Compound & System & Theory & Remark & Binding energy (positive if bound) relative to 4 separate atoms of interstitial H 8.4 Å into the Si (Fermi level at the CBM of Si) [eV] \\
\hline
Si vacancy plus 4 H atoms near the interface of Si$_{2}$N$_{2}$O on an Si(001) substrate & d$_{int}$ = 3.5 Å (in Si, from interface #1) & HSE06 & one site in one model; not checked against measurements & 8.92 \\